## InAlSe₂ in No. 15, (001) facet, 7.4 Å film
HSE06 hybrid DFT results
calculated band gap: 2.04 eV